Calculated properties

- CuZnSb in F4̄3m: DFT-r2SCAN real relative permittivity (n² − k²) at 633 nm 19, dielectric loss factor ε″ at 633 nm wavelength 22
- MgCu4Ge2 in R-3m: DFT-r2SCAN real relative permittivity (n² − k²) at 633 nm -9.0, dielectric loss factor ε″ at 633 nm wavelength 15
- LaMg₂Zn₂In₂ in R3̄m: DFT-r2SCAN real relative permittivity (n² − k²) at 633 nm 1.1, dielectric loss factor ε″ at 633 nm wavelength 28
- RhIrIn₂ in Pmmm: DFT-r2SCAN real relative permittivity (n² − k²) at 633 nm 0.93, dielectric loss factor ε″ at 633 nm wavelength 14
- TlCuTe in P-6m2: r²SCAN+rVV10 real relative permittivity (n² − k²) at 633 nm 17, dielectric loss factor ε″ at 633 nm wavelength 2.8
- Sc4AsSeS2 in P2/m: DFT-r2SCAN real relative permittivity (n² − k²) at 633 nm -0.02, dielectric loss factor ε″ at 633 nm wavelength 3.7
- Ti2Ta3Ru in P63/mmc: DFT-r2SCAN real relative permittivity (n² − k²) at 633 nm -9.4, dielectric loss factor ε″ at 633 nm wavelength 25
- Ba₄SnTeI₂ in P2/m: r²SCAN+rVV10 real relative permittivity (n² − k²) at 633 nm 6.1, dielectric loss factor ε″ at 633 nm wavelength 4.1
- La2MgZn6 in P-3m1: DFT-r2SCAN real relative permittivity (n² − k²) at 633 nm -11, dielectric loss factor ε″ at 633 nm wavelength 19
- B2 TaRu: DFT-r2SCAN real relative permittivity (n² − k²) at 633 nm 8.8, dielectric loss factor ε″ at 633 nm wavelength 13
- LaNb₆Sn₆ in Immm: DFT-r2SCAN real relative permittivity (n² − k²) at 633 nm 1.9, dielectric loss factor ε″ at 633 nm wavelength 19
- LaYSb2 in R-3m: r²SCAN+rVV10 real relative permittivity (n² − k²) at 633 nm 9.1, dielectric loss factor ε″ at 633 nm wavelength 10
- Ca₈PdAg₂ in C2/m: DFT-r2SCAN real relative permittivity (n² − k²) at 633 nm -8.4, dielectric loss factor ε″ at 633 nm wavelength 6.9
- TiRhAl in P63/mmc: DFT-r2SCAN real relative permittivity (n² − k²) at 633 nm -7.0, dielectric loss factor ε″ at 633 nm wavelength 25
- BaAgAu₄ in F4̄3m: DFT-r2SCAN real relative permittivity (n² − k²) at 633 nm -8.4, dielectric loss factor ε″ at 633 nm wavelength 11
- Zr₅Ru₄Cu in P4/mmm: DFT-r2SCAN real relative permittivity (n² − k²) at 633 nm 1.9, dielectric loss factor ε″ at 633 nm wavelength 23
- MgCo₃Al₂ in P4/mmm: DFT-r2SCAN real relative permittivity (n² − k²) at 633 nm -0.44, dielectric loss factor ε″ at 633 nm wavelength 19
- B2 YbAu: DFT-r2SCAN real relative permittivity (n² − k²) at 633 nm -6.6, dielectric loss factor ε″ at 633 nm wavelength 5.5
- Sc2CrAgC in P4/mmm: DFT-r2SCAN real relative permittivity (n² − k²) at 633 nm 3.4, dielectric loss factor ε″ at 633 nm wavelength 13
- ScNiP in P2₁/m: DFT-r2SCAN real relative permittivity (n² − k²) at 633 nm 8.7, dielectric loss factor ε″ at 633 nm wavelength 21
- ScCoC in C2/m: DFT-r2SCAN real relative permittivity (n² − k²) at 633 nm 0.36, dielectric loss factor ε″ at 633 nm wavelength 20
- Sc5Cu4Ag in P4/mmm: DFT-r2SCAN real relative permittivity (n² − k²) at 633 nm -3.1, dielectric loss factor ε″ at 633 nm wavelength 6.9
- WPd4Pt4 in I4/mmm: DFT-r2SCAN real relative permittivity (n² − k²) at 633 nm -13, dielectric loss factor ε″ at 633 nm wavelength 40
- CaCuIn₄ in Cmcm: DFT-r2SCAN real relative permittivity (n² − k²) at 633 nm -19, dielectric loss factor ε″ at 633 nm wavelength 25
- Cu₂SnGeAs₄ in I4̄: DFT-r2SCAN real relative permittivity (n² − k²) at 633 nm 2.8, dielectric loss factor ε″ at 633 nm wavelength 7.0
- Sr5GeSi2 in I4/mcm: DFT-r2SCAN real relative permittivity (n² − k²) at 633 nm 14, dielectric loss factor ε″ at 633 nm wavelength 12
- Ti₂RhPtAl₂ in P6̄m2: DFT-r2SCAN real relative permittivity (n² − k²) at 633 nm -5.5, dielectric loss factor ε″ at 633 nm wavelength 21
- LaAgAl₂ in R3̄m: DFT-r2SCAN real relative permittivity (n² − k²) at 633 nm -4.2, dielectric loss factor ε″ at 633 nm wavelength 26
- AcCu₂Al in R3̄m: DFT-r2SCAN real relative permittivity (n² − k²) at 633 nm -14, dielectric loss factor ε″ at 633 nm wavelength 16
- L12 TiRh₃: DFT-r2SCAN real relative permittivity (n² − k²) at 633 nm -1.6, dielectric loss factor ε″ at 633 nm wavelength 43
- Ti₆C₃O₂ in C2/m: DFT-r2SCAN real relative permittivity (n² − k²) at 633 nm -3.4, dielectric loss factor ε″ at 633 nm wavelength 15
- Sr₂CaPd₇B₂ in R3̄m: DFT-r2SCAN real relative permittivity (n² − k²) at 633 nm -0.26, dielectric loss factor ε″ at 633 nm wavelength 16